| crystal | symmetry | method | electron effective mass [m_e] |
|---|---|---|---|
| Mg4GeSi | R-3m | r2SCAN | 0.27 |
| CsV2O5 | P21/c | r2SCAN+U | 16.00 |
| Cu2PdF8 (copper palladium fluoride) | C2/m, no. 12 | r2SCAN+rVV10 | 5.40 |
| CsH2 | C2/m | r2SCAN | 1.00 |
| Sc2Cr2O7 | C2/m | r2SCAN+U | 4.20 |
| BiNiIrO6 (bismuth nickel iridium oxide) | P42nm, no. 102 | r2SCAN+U | 0.63 |
| NaSrNb2O6F | I-4m2 | r2SCAN | 0.57 |
| CaMg3Si4O12 | C2, no. 5 | r2SCAN | 0.47 |
| B2AsP | I-42d, no. 122 | r2SCAN | 0.31 |
| Sr3Rh2O9 (strontium rhodium oxide) | R-3c, no. 167 | r2SCAN | 10.00 |
| CaCu2(P2O7)2 | P-1, no. 2 | r2SCAN | 10.00 |
| KCrP2Se5S2 | C2 | r2SCAN+rVV10 | 5.30 |